According to r2SCAN+SOC, HfBi2 (P4/nmm) (remark: doubtful) has a DOS within ~0.4 eV of EF of 0.356 states/eV per atom.
According to BEEF-vdW, a neutral vacancy on the As sublattice in ordered In0.5Ga0.5As0.5Sb0.5 (Pmn2_1) (pure-element reservoirs, 32-atom supercell) (remark: doubtful: it includes the strain energy of another functional's geometry) has an energy of formation of 1.9 eV.
According to r2SCAN+rVV10, CoPt2 (I4/mmm) has a total magnetic moment per atom of 0.9 μ_B/atom.
According to r2SCAN+D3(BJ), AlIn4GaSe6 (Cm) has a mean atomic volume of 28 A^3/atom.
At the PBEsol level, a neutral vacancy on the N sublattice (site 3 of 8) in Zn3Al2Sn3N8 (Pm) (pure-element reservoirs, 32-atom supercell) shows an energy of formation of 2.4 eV.
According to PBEsol, NaAgBi2W4O16 (Cm) has a formation energy of -1.9 eV per atom.
According to PBEsol, Ba2In3Bi2 (C2/m) has a mean atomic volume of 33 A^3/atom.
At the MACE-MPA-0+D3(BJ) (machine-learned potential) level, S on the Te site (site 5 of 7) in MgCd5ZnTe7 (R3m) (1 of 21 replaced) shows an energy of substitution of -0.8 eV.
According to HSE06, the (110) Ta5W3 surface (P4/mmm) (d_slab = 9.1 Å) has a DOS within ~0.2 eV of EF of 0.719 states/eV per atom.
According to PBEsol, ordered Mg0.5Zn0.5SiO3 (C2/c) has a formation energy of -2.6 eV per atom.
At the PET-OMat-S (machine-learned potential) level, Y4CoNi3Sn2 (Cm) (remark: doubtful: it relaxed to a cell whose proportions differ from the given one's by over 8%) shows an arithmetic mean of the Voigt and Reuss shear moduli of 33.47 GPa, a Young's modulus (Voigt–Reuss–Hill average) of 88.52 GPa, a maximum phonon frequency at Γ (simulation cell) of 202.1 1/cm, a formation energy referenced to the Cmmm phases of Y2Ni2Sn and Y2Co2Sn of 13.26 meV per atom, a ν_VRH of 0.323 and a polycrystalline longitudinal sound velocity of 4.335 km s⁻¹.
According to optB86b-vdW, Br substituting for O (site 2 of 5) in Li4MoO5 (P-1) (1 in 20) has a net spin magnetization integrated over the cell of 0.999 μB.
According to r²SCAN, the (11-20) Ag6Cu surface (R-3m) (d_slab = 7.1 Å) has a DOS within ~0.2 eV of EF of 0.284 states/eV per atom.
At the PBEsol level, the (001) IrIn2O6 surface (P4_2/mnm) (d_slab = 14.7 Å) (remark: doubtful) shows a surface formation energy of 1.6 J m-2.
At the HISS level, the (010) surface of W3Mo2Ni (Amm2) (9.7 Å film) shows a DOS within ~0.2 eV of EF of 0.534 states/eV per atom.
At the PET-OMat-S (machine-learned potential) level, a neutral S vacancy (next to 2 Pb, 3 Rb and 1 Th) in Rb2ThPbS4 (P2/m) (32-atom cell, from the pure elements) shows an energy of formation of 3.5 eV.
According to r²SCAN, V5Ru2 (C2/m) has a unit-cell edge length a of 9.469 Å, a b of 2.963 Å, a lattice parameter c of 6.638 Å, a mass density of 8.229 g/cm^3, an average nearest-neighbour interatomic distance of 2.565 Å and a β angle of the conventional unit cell of 98.19 degrees.
At the HSE06 level, Nb on the Hf site in Hf2Ni2AlSb (Fdd2) (1 of 8 replaced) (remark: doubtful: the k-mesh, or the interpolation on it, may be too coarse) shows a calculated widest band gap in the vicinity of the Fermi level of 0.633 eV.
According to PBEsol, CaMg3O4 (Pmmm) has a calculated widest band gap in the vicinity of the Fermi level of 3.984 eV and a calculated HOMO-LUMO gap of 3.984 eV.
According to HSE06, ScZr2Co (Pnma) (remark: doubtful: it includes the strain energy of another functional's geometry) has a formation energy of -0.1 eV per atom.
According to r²SCAN, Cu substituting for V in alpha-V2O5 (Pmmn) (1 in 8) (remark: doubtful: it includes the strain energy of another functional's geometry) has an energy of substitution of 10.3 eV.
At the mBEEF level, the (100) Nb2Pd surface (Fmmm) (d_slab = 7.2 Å) (remark: doubtful: it includes the strain energy of another functional's geometry) shows a surface formation energy of 2.3 J m-2.
According to PBEsol, the (001) AgBS2 surface (C2/c) (d_slab = 11.6 Å) has an ionization energy of 5.9 eV.
According to PBEsol, MgZn3V2O8 (R-3m) has a formation energy of -2.0 eV per atom.